Crystal	Theory	Remark	log₁₀ of the upper limit on doping in cm⁻³
GaAs with 10^18.85 beryllium dopant atoms per cubic centimetre, synthesized at 900 °C with the anion share set to 0.78	VASP (PBEsol)	in holes, at the solubility limit	20.83
gallium-doped germanium with a dopant concentration of 10^20.35 cm⁻³, grown at 900 °C under a hydrogen partial pressure of 10^−2.5 bar	our DFT code (r2SCAN)	in holes, at the solubility limit	20.94
GaSb with 10^18.16 zinc dopant atoms per cubic centimetre, synthesized at 425 °C with the anion share set to 0.7	VASP (PBEsol)	in holes, at the solubility limit	20.56
germanium alloyed with 50% silicon and grown at 700 °C with 10^19.85 gallium atoms per cubic centimeter	VASP (PBEsol with hybrid band edges)	in holes, at the solubility limit	19.88